At the DFT (r2SCAN) level, the neutral palladium vacancy (VPd) (9-fold site) in SrPd<sub>2</sub>Bi<sub>2</sub> (No. 2) (periodic cell with 30 atoms) shows a mean outward displacement of first-shell atoms from the defect site of -0.008 Å and a greatest distance moved by any host atom of 0.130 Å.